Pca2₁ Hf₀.₅Zr₀.₅O₂ with 6.25% Li on cation sites, compensated by vacancies on 4.69% of O sites (zero stress, one Hf₁₅Zr₁₅Li₂O₆₁ SQS supercell, coherent switching, oxygen moving across the cation planes, Pbcm pathway) was studied in r2SCAN+rVV10 (remark: this method missed its lab check; the polar phase is strongly distorted; real films switch at far lower fields), where its intrinsic coercive field from the path's steepest slope (forward) equals 20.4 MV/cm and its intrinsic coercive field from the path's steepest slope (backward) equals 15.7 MV/cm.